DFT results

1. C16H4Cl4N4 in P-1, under biaxial strain of +1% in the (001) plane: r²SCAN+rVV10 (remark: doubtful) harmonic mean of the directional hole effective masses 1.362 m_0
2. CaMgAl4 in F-43m: PBEsol incompressibility 61 GPa
3. C1 In2 S1 in I-42d, uniaxial strain ε = +4.5% along [110]: r²SCAN atomic volume 21.1 Å³ per atom
4. F1 H5 Rb2 Si1 in I4mm: PET-MAD-S 1.6 (machine-learned potential) (remark: without LO-TO splitting) highest phonon wavenumber at q = 0 (without LO–TO splitting) 1862 cm^-1
5. Br3 Cs1 in R-3m: HLE17 (remark: doubtful) harmonic mean of the directional hole effective masses 2.774 m_0
6. Al4 Co2 Ir1 in R-3m: WC density of states within about 0.2 eV of the Fermi energy 0.602 states/eV per atom
7. chalcopyrite CdSnAs2, under biaxial strain of +1.5% in the (001) plane: PBEsol energy relative to the unstrained structure 2.423 meV per atom, average in-plane stress (σ_xx + σ_yy)/2 (tensile > 0) 0.956 GPa
8. Ir1 Pd1 Sr1 in Imma: r²SCAN incompressibility 122 GPa
9. AgSnSb in P3m1, +1% biaxial strain in the (0001) plane, other dimensions held: WC density of states within about 0.2 eV of the Fermi energy 0.473 states/eV per atom, mean Fermi velocity ⟨v_F⟩ 8.307 10⁵ m/s
10. O2 Sr1 Zn1 in R-3m: rigid-ion Morse (force field) (remark: doubtful: it relaxed to a cell whose proportions differ from the given one's by over 8%) C11 54.09 GPa, C12 22.19 GPa, C13 34.89 GPa, C33 205.2 GPa, C44 -36.31 GPa
11. CeIrAl4Sn2 in P4/mmm: PBEsol spin polarisation near the Fermi level 60.30 %, largest local spin magnetic moment μ_spin 0.846 μ_B
12. BaS in P63/mmc: HSE06 C33 101.3 GPa, C44 23.51 GPa, Poisson's ratio from the Hill-averaged bulk and shear moduli 0.272, v_L (polycrystal) 4.107 km/s, shear sound speed (polycrystalline) 2.297 km/s, Debye temperature derived from elastic moduli 239.0 K
13. Ag1 Ba1 Zn6 in P4/mmm: PET-OMat-S (machine-learned potential) atomic volume 21.3 Å³ per atom
14. TaVPd4Ni2 in C222: r²SCAN net magnetization 0.13 μB/atom
15. Rh2Co3PtAl2 in Pmmm: PBEsol density of states within about 0.2 eV of the Fermi energy 1.215 states/eV per atom, spin polarisation near the Fermi level -41.20 %, largest local spin magnetic moment μ_spin 1.691 μ_B
16. Sc3InAlN5 in R3m: PBEsol atomic volume 10.9 Å³ per atom
17. Ga1 Gd4 Hg2 Pt1 in Pmmm, uniaxial strain ε = -2.25% along [010]: HISS computed E_gap 0.00 eV
18. Hf2 O8 Ti1 V1 in Pmmm: r²SCAN atomic volume 11.3 Å³ per atom
19. S in P2_1/c, under 3 GPa pressure: HSE06+D3 maximum first-shell S–neighbour separation r_max 2.051 Å, volumetric strain -21.15 %
20. Bi2 Fe1 Hf3 Zr3 in P-62m: AM05 density of states within about 0.2 eV of the Fermi energy 0.963 states/eV per atom
21. Ba1 Bi1 O6 Sb1 in P312, at the lattice parameters of BaBiAsO6: r²SCAN C13 82.13 GPa, C33 128.1 GPa, C44 42.37 GPa, Poisson's ratio from the Hill-averaged bulk and shear moduli 0.361, v_L (polycrystal) 5.056 km/s, shear sound speed (polycrystalline) 2.355 km/s
22. Zn3InAlSe6 in R3: r²SCAN+D3(BJ) (remark: doubtful: it includes the strain energy of another functional's geometry) enthalpy of formation -0.83 eV per atom
23. Co1 Ni5 Pt4 in P4/mmm: PBEsol arithmetic mean of the Voigt and Reuss shear moduli 104.7 GPa, E_VRH 275.5 GPa, C11 415.9 GPa, C12 154.2 GPa, C13 201.5 GPa, C33 302.4 GPa
24. C18H10Cl2O2S2 in P-1: rVV10 harmonic mean of the directional hole effective masses 5.660 m_0